{"compound": "orthorhombic Cs₃BiTe₃", "space_group": "Pnma, No. 62", "system": "(110) surface plane", "method": "r2SCAN+rVV10", "surface energy [J/m2]": 0.24}
{"compound": "Pb8Ti8O23", "space_group": "Pm", "system": "(20-3) surface", "method": "r2SCAN+U", "remark": "may be polar", "surface energy [J/m2]": 0.86}
{"compound": "InPb3Bi", "space_group": "Cm", "system": "(42-3) surface", "method": "r2SCAN+rVV10", "surface energy [J/m2]": 0.50}
{"compound": "orthorhombic MgRhIn", "space_group": "Fdd2, No. 43", "system": "(110) surface plane", "method": "DFT-r2SCAN", "surface energy [J/m2]": 1.05}
{"compound": "rhombohedral Cu₂VTe₂", "space_group": "R3̄m, No. 166", "system": "(112̄3) surface plane", "method": "r2SCAN+rVV10", "remark": "may be polar", "surface energy [J/m2]": 0.94}
{"compound": "cubic LiMg₂Ag", "space_group": "Fm3̄m, No. 225", "system": "(331) surface plane", "method": "DFT-r2SCAN", "surface energy [J/m2]": 0.93}
{"compound": "cubic Ti₆PbTe", "space_group": "Pm3̄, No. 200", "system": "(100) surface plane", "method": "r2SCAN+rVV10", "surface energy [J/m2]": 1.74}
{"compound": "cubic strontium titanium oxide", "space_group": "Pm3̄m, No. 221", "system": "(100) surface plane", "method": "DFT-r2SCAN", "surface energy [J/m2]": 1.19}
{"compound": "AcHO", "space_group": "Pnma", "system": "(201) surface", "method": "DFT-r2SCAN", "surface energy [J/m2]": 0.81}
{"compound": "tetragonal CaCoN", "space_group": "P4₂/mmc, No. 131", "system": "(001) surface plane", "method": "DFT-r2SCAN", "remark": "may be polar", "surface energy [J/m2]": 1.70}
{"compound": "SrMnBiH", "space_group": "P4/nmm", "system": "(113) surface", "method": "DFT-r2SCAN", "remark": "may be polar", "surface energy [J/m2]": 0.72}
{"compound": "tetragonal MnCo₃", "space_group": "P4/mmm, No. 123", "system": "(100) surface plane", "method": "DFT-r2SCAN", "surface energy [J/m2]": 2.56}
{"compound": "trigonal CrZrSbO₆", "space_group": "P3̄1c, No. 163", "system": "(101̄3) surface plane", "method": "r2SCAN+U", "surface energy [J/m2]": 1.51}
{"compound": "orthorhombic AgZn₄Pd₂AuO₈", "space_group": "Pmmm, No. 47", "system": "(011) surface plane", "method": "DFT-r2SCAN", "remark": "may be polar", "surface energy [J/m2]": 1.07}
{"compound": "trigonal Li₇Si₂", "space_group": "P3̄m1, No. 164", "system": "(0001) surface plane", "method": "DFT-r2SCAN", "surface energy [J/m2]": 0.56}
{"compound": "pyrite-type ruthenium ditelluride", "system": "(100) surface plane", "method": "DFT-r2SCAN", "surface energy [J/m2]": 0.89}
{"compound": "AlBO3", "space_group": "C2/c", "system": "(11-1) surface", "method": "DFT-r2SCAN", "surface energy [J/m2]": 1.24}
{"compound": "rhombohedral Ga₃AsSe₃", "space_group": "R3m, No. 160", "system": "(112̄0) surface plane", "method": "r2SCAN+rVV10", "surface energy [J/m2]": 0.80}
{"compound": "tetragonal Mg₂InSbN₄", "space_group": "I4̄2m, No. 121", "system": "(111) surface plane", "method": "DFT-r2SCAN", "remark": "may be polar", "surface energy [J/m2]": 2.04}
{"compound": "orthorhombic aluminium arsenide (AlAs)", "space_group": "Pbam, No. 55", "system": "(010) surface plane", "method": "DFT-r2SCAN", "surface energy [J/m2]": 0.82}
{"compound": "triclinic SbNOF₆", "space_group": "P1, No. 1", "system": "(11̄0) surface plane", "method": "r2SCAN+rVV10", "surface energy [J/m2]": 0.22}
{"compound": "trigonal CsNi₂CoO₆", "space_group": "P3̄1m, No. 162", "system": "(0001) surface plane, no spin", "method": "r2SCAN+U+rVV10", "remark": "may be polar", "surface energy [J/m2]": 1.12}
{"compound": "MgBe3Se4", "space_group": "I-42m", "system": "(102) surface", "method": "r2SCAN+rVV10", "surface energy [J/m2]": 0.61}
{"compound": "tetragonal Na₂MgSiS₄", "space_group": "I4̄2m, No. 121", "system": "(110) surface plane", "method": "r2SCAN+rVV10", "surface energy [J/m2]": 0.35}